Computed values

Formula, Space group, System, Theory, "Distance from the Ti atom to its nearest neighbour, As (charge +1) [Å]", Displacement of the Ti atom from the lattice site (charge +1) [Å], "Distance from the Ti atom to its nearest neighbour, As (charge -1) [Å]", Displacement of the Ti atom from the lattice site (charge -1) [Å]
luzonite Ga3AlAs4, P-43m, "Ti on Ga's site, an ordered alloy", HSE06 hybrid DFT, 2.47, 0.02, 2.55, 0.01